Simulation summary

compound, symmetry, system, theory, remark, result
molybdenum monocarbide (MoC), Cmcm, at 4 GPa, r2SCAN, -, longest Mo–X distance (X = first-shell neighbor) 2.143 Å; relative change in volume ΔV/V0 -2.710 %
Hf2Mo, Cmcm, +2% uniaxial strain along [010], r2SCAN, -, longest Mo–X distance (X = first-shell neighbor) 2.970 Å
TaWMo4, Cmmm, -, r2SCAN, -, longest Mo–X distance (X = first-shell neighbor) 2.762 Å
SnMoS4, Cm, +4.5% biaxial strain in the (100) plane, rVV10, -, longest Mo–X distance (X = first-shell neighbor) 2.549 Å; (100) out-of-plane strain -2.722 %
molybdenum trisulphide (MoS3), Imma, -1% biaxial strain in the (001) plane, r2SCAN, -, longest Mo–X distance (X = first-shell neighbor) 2.394 Å; (001) out-of-plane strain 1.377 %
W4Mo, Fmmm, +0.8% uniaxial strain along [010], r2SCAN, -, longest Mo–X distance (X = first-shell neighbor) 2.755 Å; average Poisson strain -0.226 %
WMo3Te8, Imm2, +1.5% biaxial strain in the (010) plane, r2SCAN+rVV10, -, longest Mo–X distance (X = first-shell neighbor) 2.734 Å; (010) out-of-plane strain -0.691 %
Mo2TiSi3, Amm2, -, r2SCAN, -, longest Mo–X distance (X = first-shell neighbor) 3.226 Å
MoNi5, Cmmm, at 2 GPa, r2SCAN, -, longest Mo–X distance (X = first-shell neighbor) 2.519 Å; relative change in volume ΔV/V0 -0.818 %
HfMoGe, Pnma, +1% biaxial strain in the (010) plane, r2SCAN, -, longest Mo–X distance (X = first-shell neighbor) 2.755 Å; (010) out-of-plane strain -1.103 %
Zn3MoN4, Pmn21, -, r2SCAN, -, longest Mo–X distance (X = first-shell neighbor) 1.875 Å
ScNbMoGa, P4mm, +1% biaxial strain in the (110) plane, r2SCAN, doubtful, longest Mo–X distance (X = first-shell neighbor) 2.941 Å
Ta10MoW, C2/m, +1.5% biaxial strain in the (001) plane, r2SCAN, -, longest Mo–X distance (X = first-shell neighbor) 2.898 Å; (001) out-of-plane strain -1.766 %
Ti2Mo2C3, C2/m, +1.5% biaxial strain in the (001) plane, r2SCAN, -, longest Mo–X distance (X = first-shell neighbor) 2.157 Å; (001) out-of-plane strain -0.733 %
TaNb3Mo4, Pmmm, -0.8% uniaxial strain along [010], r2SCAN, -, longest Mo–X distance (X = first-shell neighbor) 2.803 Å; average Poisson strain 0.287 %
MoSTe, Cm, +1.5% uniaxial strain along [010], r2SCAN+D3(BJ), -, longest Mo–X distance (X = first-shell neighbor) 2.727 Å; average Poisson strain -0.341 %
WMo2, P-1, +3% biaxial strain in the (010) plane, r2SCAN, -, longest Mo–X distance (X = first-shell neighbor) 2.823 Å; (010) out-of-plane strain -2.417 %
wolframite-type nickel molybdate, -, -2% biaxial strain in the (001) plane, HSE06, not the ground state, longest Mo–X distance (X = first-shell neighbor) 2.124 Å; (001) out-of-plane strain 1.548 %
Ta7Mo, Cmmm, -0.8% biaxial strain in the (010) plane, r2SCAN, -, longest Mo–X distance (X = first-shell neighbor) 2.785 Å; (010) out-of-plane strain 0.893 %
Ti2MoZr6N3, C2/m, -1% uniaxial strain along [010], r2SCAN, -, longest Mo–X distance (X = first-shell neighbor) 2.066 Å; average Poisson strain 0.278 %
wolframite-type MgMoO4, P2/c, at 2 GPa, r2SCAN, -, longest Mo–X distance (X = first-shell neighbor) 1.877 Å; relative change in volume ΔV/V0 -1.359 %